DFT results

## a shorted capacitor of tetragonal (P4mm) BaTiO3 (001) between RuO2-ended SrRuO3(001) electrodes, 17 cation planes thick, ending in BaO, at -2% biaxial strain, cubic perovskite SrRuO3 strained to fit the film, abrupt single-domain model, planes counted from the interface that the polarization points away from
r2SCAN+rVV10 results
remark: not checked against measurements
LDOS at E<sub>F</sub> (cation plane 13): 3.8e-06 per eV per cation
LDOS at E<sub>F</sub> (cation plane 14): 0.00058 per eV per cation
LDOS at E<sub>F</sub> (cation plane 15): 0.00056 per eV per cation
LDOS at E<sub>F</sub> (cation plane 16): 0.023 per eV per cation
LDOS at E<sub>F</sub> (cation plane 17): 0.025 per eV per cation

## a-InZnO (In:Zn = 1:3), O atom (neighbours Zn at 1.95 Å (which has 4 O), Zn at 1.98 Å (4 O), In at 2.08 Å (6 O), In at 2.08 Å (6 O)), defect-free, quenched sample 3, 1 eV broadening, energy scale calibrated to ZnO's measured peak
LAK with a full core hole on r2SCAN geometries results
remark: not checked against measurements; a learned potential made the glass
absorption cross-section at the only O K-edge peak: 1.23 Mb